DFT results

| Compound | Symmetry | Theory | Result |
|---|---|---|---|
| TaPd2 | I4/mmm | WC | density of states within about 0.2 eV of the Fermi level 0.542 states/eV per atom; mean Fermi velocity 3.921 10⁵ m/s |
| Ag4SnSb | P4/mmm | DFT-LDA | density of states within about 0.2 eV of the Fermi level 0.354 states/eV per atom |